Simulation summary

r2SCAN+rVV10 predicts that PbO·2H2O in Cmc21 has a crystal density of 4.73 g cm⁻³, an energy relative to competing phases of 71 meV per atom and a cohesive energy of 3.67 eV per atom.

DFT (PBE) predicts that orthorhombic BFe3 in Cmcm has a crystal density of 7.61 g cm⁻³, an energy relative to competing phases of 18 meV per atom, a cohesive energy of 5.46 eV per atom and a total density of states (TDOS) at E_F of 0.79 per eV per atom. In experiments on BFe3 (tetragonal, I-4), the density is 7.3 g/cm³ (theoretical density).